Computed values

Rb2ScSe2F (P-3m1) by r2SCAN+rVV10 => D_calc 4.29 g/cm3, formation energy with respect to competing phases 31 meV per atom, cohesive energy 4.24 eV atom⁻¹
V3HBr5 (No. 63) by r2SCAN+U+rVV10 => D_calc 4.24 g/cm3, formation energy with respect to competing phases 101 meV per atom